Calculated properties

## orthorhombic InAu2Sb [Pmmn]
r²SCAN results
D(E) averaged from about 0.2 eV below to about 0.2 eV above EF: 0.308 states/eV per atom

## Ba2AuO2Cl [R-3m]
DD-RSH-CAM results
calculated maximum gap around the Fermi energy: 5.144 eV
calculated energy separation between the highest filled and lowest empty states: 5.144 eV

## tetragonal Y4Ge2N [I4/mmm], Sn dopant on a Ge site (Sn_Ge), 1 of 10 replaced
MACE-MPA-0 (machine-learned potential) results
ΔE_sub: -0.12 eV

## Mo3S3Br [R-3], neutral S vacancy, 28-atom cell, from the pure elements
r²SCAN results
formation energy E_f: 3.30 eV

## tetragonal Ag3InAl2Se6 [I-4]
PBEsol results
incompressibility: 59 GPa

## tetragonal YFeIrSi2(1 0 0) surface [I-4m2], 8.0 Å thick
PBEsol results
D(E) averaged from about 0.2 eV below to about 0.2 eV above EF: 0.749 states/eV per atom
degree of spin polarisation around EF: -30.87 %
largest single-site spin moment (m_max): 1.908 μ_B

## orthorhombic BaHg2 [Imma], neutral Hg-site vacancy (V_Hg), 24-atom simulation cell
r2SCAN+SOC results
D(E) averaged from about 0.4 eV below to about 0.4 eV above EF: 0.703 states/eV per atom

## monoclinic TiCu6Al6 [C2/m], Ge dopant on an Al site (Ge_Al) (site 2 of 3), 1 of 12 replaced
r2SCAN+rVV10+SOC results
D(E) averaged from about 0.4 eV below to about 0.4 eV above EF: 0.296 states/eV per atom

## monoclinic AgCu(0 0 1) surface [P21/m], 17.9 Å thick
GAM results
remark: doubtful: it includes the strain energy of another functional's geometry
surface energy: 0.96 J m⁻²

## tetragonal Zr4NiCu(1 0 0) surface [I422], 13.1 Å thick
HSE06 results
D(E) averaged from about 0.2 eV below to about 0.2 eV above EF: 0.788 states/eV per atom

## Cu2ZnSiS2Se2 [C2]
AM05 results
remark: doubtful: it includes the strain energy of another functional's geometry
formation enthalpy: -0.45 eV/atom

## rhombohedral Pt2Cu3Al2(11-20) surface [R3m], 6.9 Å thick
HSE06 results
calculated band-gap energy: 0.00 eV